Computed values

Crystal & Space group & Functional & RPA formation energy per N atom [eV] \\
\hline
B2LaN3 & No. 189 & derived from the RPA on formation and cohesion (on PBEsol's orbitals) & -2.64 \\
B2Ca5Li2N6 & No. 10 & derived from the RPA on formation and cohesion (on PBEsol's orbitals) & -2.47 \\
LiNSr & No. 131 & derived from the RPA on formation and cohesion (on PBEsol's orbitals) & -1.69 \\
KSi2N3 & Cmc21 & derived from the RPA on formation and cohesion (on PBEsol's orbitals) & -2.01 \\